{"formula": "ordered ScTa₀.₅Nb₀.₅O₄", "sg": "I4̄, No. 82", "xc": "PBEsol", "remark": "doubtful: it includes the strain energy of another functional's geometry", "excess enthalpy over a mechanical mixture of I41/a ScTaO₄ and I41/a ScNbO₄ [meV per atom]": 0.255}